Simulation summary

At the transition-state theory on r²SCAN+rVV10 level, trichloro(cyclopentadienyl)hafnium adsorbed on a full inhibitor layer of (dimethylamino)trimethylsilane (bound by SiMe3(NMe2) → SiC5H14N* + ½ H2; 2.0 per nm²), less one molecule per cell, on W(110) (clean surface) (1.48 nm² cell, gas at 10 Pa) (remark: not checked against measurements; with estimated vibrations) shows a log10 of the equilibrium fractional coverage by the intact molecule, ignoring reactions (250 °C) of 0.0.
According to GGA-PBEsol, the band of the Al-O stretch of OH bonded to two Al (mixed with the motion of the slab's own bonds; one mode per cell) at the reacting site after the step O-H* + SiMe2(NMe2)2 → O-SiMe2(NMe2)* + HNMe2 on hydroxylated α-Al2O3(0001) surface with 15.3 bridging OH groups per nm² (1.4 nm² cell) (remark: such values missed their lab check in r2SCAN+rVV10; the product may have lower forms; less sure, as it couples to atoms that were held) has a harmonic wavenumber of 640 cm-1.
At the r²SCAN+rVV10 level, SiH(NMe2)3 adsorbed on bare Ir(111) (coverage 0.98 per nm², reacted: split into SiC6H18N3 (on Ir) and H (on Ir), 1 Si-H bond opened) (remark: this method missed its lab check; other products may be lower) shows a reactive adsorption energy from the gas (negative if exothermic) of -3.70 eV.
At the ωB97M-V//ωB97X-D3(BJ) level, gaseous Fe(CO)2 (name: dicarbonyliron) shows a change in the cation's energy on relaxing from the neutral's geometry of -0.30 eV.